{"formula": "(101)-oriented alpha-cristobalite SiO2 with 4.9 Q3 Si-OH surface sites per nm²", "case": "band of the symmetric Hf-O stretch of O bonded to C and Hf (one mode per cell) at the reacting site after the step O-Hf(OMe)3* → O-HfH(OMe)2* + H2C=O (earlier: Hf(OMe)4 monomer binds at O-H and loses OMe as MeOH), 1.6 nm² per periodic cell", "xc": "r2SCAN+rVV10", "remark": "the product may have lower forms", "average length of the stretching bonds [Å]": 1.972, "Cartesian force constant of the bonded pair projected onto the bond axis [eV/Å²]": 17.0}
{"formula": "uncovered (0001) face of ruthenium", "case": "band of the Ru-C stretch of CH bonded to two C and Ru (mixed with the skeletal bend at CH bonded to two C and Ru; one mode per cell) at the reacting site after the step C5H5* → C5H4* + H* (earlier: Cp is adsorbed alone), 1.0 nm² per periodic cell", "xc": "r2SCAN+rVV10", "remark": "the product may have lower forms", "average length of the stretching bonds [Å]": 2.108, "Cartesian force constant of the bonded pair projected onto the bond axis [eV/Å²]": 9.0, "contribution of the assigned motion to the band [%]": 52}
{"formula": "surface-hydroxylated α-Al2O3(0001) with bridge-bonded OH at an areal density of 15.3 nm⁻²", "case": "band of the symmetric Mo-Cl stretch of Cl bonded to Mo (mixed with the motion of the slab's own bonds; one mode per cell) at the reacting site before the step O-MoCl4* + H2O → O-MoCl3(OH)* + HCl (earlier: MoCl5 binds at O-H and loses Cl as HCl), 1.4 nm² per periodic cell", "xc": "rev-vdW-DF2", "average length of the stretching bonds [Å]": 2.338}
{"formula": "a-InGaZnO4 surface at a coverage of 6.9 OH/nm²", "case": "band of the O-H stretch of OH bonded to Al and In (one mode per cell) at the reacting site after the step O-H* + AlMe3 → O-AlMe2* + CH4, 1.2 nm² per periodic cell", "xc": "r2SCAN+rVV10", "remark": "one small patch, and a learned potential made the glass; the product may have lower forms", "average length of the stretching bonds [Å]": 0.960, "Cartesian force constant of the bonded pair projected onto the bond axis [eV/Å²]": 50.7}
{"formula": "Si(100)-(2×1), with one H on each dimer atom", "case": "band of the symmetric C-H stretch of CH2 bonded to two C (one mode per cell) at the reacting site after the step Si-H* + Ru(EtCp)(dmpd) → Si-Ru(EtCp)* + Hdmpd (dmpd = 2,4-dimethylpentadienyl), 1.2 nm² cell", "xc": "rev-vdW-DF2", "remark": "the product may have lower forms", "average length of the stretching bonds [Å]": 1.109}
{"formula": "β-Si3N4(0001) with NH2 and NH coverages of 6.0 and 6.0 nm⁻²", "case": "band of the antisymmetric N-H stretch of NH2 bonded to Hf (the higher in wavenumber of 2 such; one mode per cell) at the reacting site before the step N-HfCl(NH2)2* + NH3 → N-Hf(NH2)3* + HCl (earlier: HfCl4 binds at N-H and loses Cl as HCl, then NH3 replaces the grafted group's Cl with NH2, releasing HCl (twice)), 1.5 nm² per periodic cell", "xc": "r2SCAN+rVV10", "average length of the stretching bonds [Å]": 1.012, "Cartesian force constant of the bonded pair projected onto the bond axis [eV/Å²]": 41.7}